Computed values

O3 on Ir(111) in the presence of preadsorbed EtCp (1.9 ligands/nm²), 1.61 nm² surface supercell | rev-vdW-DF2 (remark: includes a transfer of charge that depends on the cell, and is probably overstated; an adsorbed state may be short-lived; only a state on top of the layer, and a chemisorbed one may have been missed; it may split as it lands) | length of the longest O-O bond within the adsorbed species: 1.32 angstrom